Si impurity at the Σ5 (310)[001] symmetric tilt grain boundary in face-centered cubic Rh, solute at the Rh site with the most free volume, 1 atom per 0.91 nm² by r²SCAN (remark: this method missed its lab check) -> energy change on moving the solute from a substitutional site in bulk Rh to the segregation site 0.22 eV